crystal  symmetry  case  functional  result
Pt₆TaGeSi  P6̄  -  PW91  density of states within about 0.2 eV of the Fermi level 0.389 states/eV per atom
PrAuPb  P6₃/mmc  cell parameters taken from PrAuSn  PBE  density of states within about 0.2 eV of the Fermi level 1.973 states/eV per atom; spin polarisation near the Fermi level 78.76 %; largest spin moment on one atom 2.083 μB
Pb2SrInO6  Fm-3m  -  r²SCAN  density of states within about 0.2 eV of the Fermi level 0.952 states/eV per atom
Fe₆PtNi  P4/mmm  -0.75% [110] uniaxial strain  PBEsol  density of states within about 0.2 eV of the Fermi level 1.003 states/eV per atom; spin polarisation near the Fermi level -53.73 %; largest spin moment on one atom 2.674 μB; energy relative to the unstrained cell 0.158 meV/atom; uniaxial stress, positive in tension -0.496 GPa
Ru₂AsS  Pmm2  external pressure of 15 GPa  r²SCAN  density of states within about 0.2 eV of the Fermi level 0.481 states/eV per atom; mean Fermi velocity 4.067 10⁵ m/s
AlB2-type scandium diboride  P6/mmm  -  r²SCAN  density of states within about 0.2 eV of the Fermi level 0.280 states/eV per atom; mean Fermi velocity 6.311 10⁵ m/s
Ti3HfCP3  R3m  -  PBEsol  density of states within about 0.2 eV of the Fermi level 0.478 states/eV per atom
cubic Laves phase LuCo₂  -  -  PBE  density of states within about 0.2 eV of the Fermi level 1.169 states/eV per atom; spin polarisation near the Fermi level -62.93 %; largest spin moment on one atom 1.182 μB
Fe2CoNi  P4/mmm  -2.25% biaxial strain in the (001) plane  r²SCAN  density of states within about 0.2 eV of the Fermi level 1.025 states/eV per atom; mean Fermi velocity 3.021 10⁵ m/s; spin polarisation near the Fermi level -74.40 %; largest spin moment on one atom 3.084 μB
C2Si3  C2/m  -  PBE  density of states within about 0.2 eV of the Fermi level 0.141 states/eV per atom
CsLaNi₄As₄  C2/m  -  LDA  density of states within about 0.2 eV of the Fermi level 0.648 states/eV per atom
Mo₃Al  Immm  under +1.5% shear between [010] and [001]  LDA  density of states within about 0.2 eV of the Fermi level 0.720 states/eV per atom; mean Fermi velocity 3.927 10⁵ m/s; energy relative to the unstrained cell 0.823 meV/atom; shear stress 1.178 GPa
AlCu  P1̄  +2% [001] uniaxial strain, lateral dimensions fixed  PBE  density of states within about 0.2 eV of the Fermi level 0.229 states/eV per atom; energy relative to the unstrained cell 3.570 meV/atom; uniaxial stress, positive in tension 4.027 GPa
AuCu₃Sn₄  P2/m  -  PBEsol+D3  density of states within about 0.2 eV of the Fermi level 0.345 states/eV per atom
TiS  R-3m  -  PBE  density of states within about 0.2 eV of the Fermi level 0.821 states/eV per atom
Mn2CoPd  P4/mmm  -  LDA  density of states within about 0.2 eV of the Fermi level 0.980 states/eV per atom; mean Fermi velocity 2.788 10⁵ m/s; spin polarisation near the Fermi level 27.24 %; largest spin moment on one atom 3.095 μB